DFT results

harmonic transition-state theory on optB88-vdW//rev-vdW-DF2 predicts that the formation of Ni(TMEDA)Cl* and AlH₃Cl* from Ni(TMEDA)Cl₂* and AlH₃* over Al/Ni-terminated NiAl(110) (tmeda: tetramethylethylenediamine) (remark: the same calculation in rev-vdW-DF2 missed its lab check on barriers; the saddle has no imaginary mode on a rigid slab; further bonds break past the saddle) has a log10 of the site-normalized forward rate constant in s⁻¹ at unit coverages, 200 °C of 11.9, a log10 of the site-normalized forward rate constant in s⁻¹ at unit coverages, 300 °C of 12.1, a log10 of the site-normalized forward rate constant in s⁻¹ at unit coverages, 400 °C of 12.2 and a 300 °C reverse rate constant per site at unit coverages, log10(k/s⁻¹) of 0.0.
harmonic transition-state theory on optB88-vdW//rev-vdW-DF2 predicts that H elimination from adsorbed cyclo[CCHCHCHCHCH] to adsorbed cyclo[CCCHCHCHCH] plus adsorbed H on the Al-terminated Al₃Ti(110) surface (remark: the same calculation in rev-vdW-DF2 missed its lab check on barriers) has a log₁₀ of the forward rate constant kf (s⁻¹) at 200 °C of 4.9, a log₁₀ of the forward rate constant kf (s⁻¹) at 300 °C of 6.3, a log₁₀ of the forward rate constant kf (s⁻¹) at 400 °C of 7.2 and a 300 °C reverse rate constant per site at unit coverages, log10(k/s⁻¹) of 7.7.
harmonic transition-state theory on RPBE//rev-vdW-DF2 predicts that SiH₂N(CH₃)₂(ads) → N(CH₃)₂(ads) + SiH₂(ads) on Si-terminated t-WSi₂(112) has a log₁₀ of the forward rate constant kf (s⁻¹) at 200 °C of 8.8, a log₁₀ of the forward rate constant kf (s⁻¹) at 300 °C of 9.5, a log₁₀ of the forward rate constant kf (s⁻¹) at 400 °C of 10.0 and a 300 °C reverse rate constant per site at unit coverages, log10(k/s⁻¹) of 6.5.
harmonic transition-state theory on rev-vdW-DF2 predicts that the reaction BBB* → B2* + B* on Si-terminated NiSi2(111) (remark: this method missed its lab check on barriers; the surface itself rearranges) has a log₁₀ of the forward rate constant kf (s⁻¹) at 200 °C of 2.2, a log₁₀ of the forward rate constant kf (s⁻¹) at 300 °C of 4.2 and a log₁₀ of the forward rate constant kf (s⁻¹) at 400 °C of 5.6.
harmonic transition-state theory on rev-vdW-DF2 gives the loss of one H atom from adsorbed NiHCl to the Ni(111) surface, leaving NiCl* and H* (remark: this method missed its lab check on barriers) a log₁₀ of the forward rate constant kf (s⁻¹) at 200 °C of 11.0, a log₁₀ of the forward rate constant kf (s⁻¹) at 300 °C of 11.4, a log₁₀ of the forward rate constant kf (s⁻¹) at 400 °C of 11.7 and a 300 °C reverse rate constant per site at unit coverages, log10(k/s⁻¹) of 12.5.
harmonic transition-state theory on optB88-vdW//rev-vdW-DF2 predicts that the loss of one H atom from adsorbed CH₂CCH₂ to the Mo(321) surface, leaving CH₂CCH* and H* (remark: the same calculation in rev-vdW-DF2 missed its lab check on barriers) has a log₁₀ of the forward rate constant kf (s⁻¹) at 200 °C of 9.8, a log₁₀ of the forward rate constant kf (s⁻¹) at 300 °C of 10.4, a log₁₀ of the forward rate constant kf (s⁻¹) at 400 °C of 10.8, a 300 °C reverse rate constant per site at unit coverages, log10(k/s⁻¹) of 2.5 and a log10 of the reactive sticking probability at 300 °C of 0.0.
harmonic transition-state theory on r²SCAN+rVV10//rev-vdW-DF2 predicts that the surface dissociation step HCHO* + * → HCO* + H* on N/Ti-terminated TiN(100) (remark: the same calculation in rev-vdW-DF2 missed its lab check on barriers) has a log₁₀ of the forward rate constant kf (s⁻¹) at 200 °C of -0.2, a log₁₀ of the forward rate constant kf (s⁻¹) at 300 °C of 2.1, a log₁₀ of the forward rate constant kf (s⁻¹) at 400 °C of 3.8, a 300 °C reverse rate constant per site at unit coverages, log10(k/s⁻¹) of 11.0 and a log10 of the reactive sticking probability at 300 °C of -1.0.
harmonic transition-state theory on optB88-vdW//rev-vdW-DF2 predicts that the reaction Ir(EtCp)* + H* → Ir* + EtCpH* on Ir(211) (EtCpH: 1-ethylcyclopentadiene) (remark: the same calculation in rev-vdW-DF2 missed its lab check on barriers; the saddle is only one stage's, and another may be higher; DFT didn't follow the whole path) has a log10 of the site-normalized forward rate constant in s⁻¹ at unit coverages, 200 °C of -1.8, a log10 of the site-normalized forward rate constant in s⁻¹ at unit coverages, 300 °C of 1.0, a log10 of the site-normalized forward rate constant in s⁻¹ at unit coverages, 400 °C of 2.9 and a 300 °C reverse rate constant per site at unit coverages, log10(k/s⁻¹) of 4.5.